Computed values

r²SCAN gives Na9Be3B10O21(BO3) [R3] a maximum piezoelectric energy-harvesting FOM (e31,f)²/(ε_0ε_r) of 3.7 GPa.